According to r²SCAN+rVV10 with HSE06 band edges, W (110) [Pm-3n]/orthorhombic Sr3GeO (100) (remark: this method failed a lab check: a barrier's change between two metals on one substrate) has an electron barrier height of 0.311 eV and a hole barrier height of 0.346 eV.

At the r²SCAN+rVV10 level, hexagonal MoP (10-10) with a cubic V3Si (100) overlayer shows an ideal work of separation (W_sep) of 4.17 J m⁻², a shortest nearest-neighbor distance across the interface of 2.41 angstrom and a Φ(V3Si) − Φ(MoP) of -1.24 eV.

According to r²SCAN+rVV10 with HSE06 band edges, Cu2WS4 on HfNI (remark: this method failed a lab check: barrier for holes) has a valence band offset (HfNI relative to Cu2WS4) of 1.13 eV.

At the r²SCAN+rVV10 with HSE06 band edges level, monoclinic HfTe3 (001)/cubic Mg2Sn (111) (remark: this method failed a lab check: a barrier's change between two metals on one substrate) shows an electron barrier height of 0.394 eV and a hole barrier height of -0.353 eV.

At the r²SCAN+rVV10 level, Fm-3m Ag(111) on P-3m1 Ag2BaS2(0001) shows a shortest nearest-neighbor distance across the interface of 2.70 angstrom and an interface dipole barrier of 0.332 eV.

According to r²SCAN+rVV10, orthorhombic Ag2BaSnSe4 (001) with a hexagonal MgTe (10-10) overlayer has an ideal work of separation (W_sep) of 0.477 J m⁻², a shortest nearest-neighbor distance across the interface of 2.65 angstrom and an interface dipole barrier of 0.570 eV.

According to r²SCAN+rVV10 with HSE06 band edges, monoclinic Pt5Se4 (001)/cubic Li2Te (110) (remark: this method failed a lab check: a barrier's change between two metals on one substrate) has an electron barrier height of 2.02 eV and a hole barrier height of 0.898 eV.

At the r²SCAN+rVV10 level, tetragonal ZnAl2Te4 (100) with a cubic CuAu3 (100) overlayer shows a shortest nearest-neighbor distance across the interface of 2.44 angstrom and an interface dipole barrier of -0.204 eV.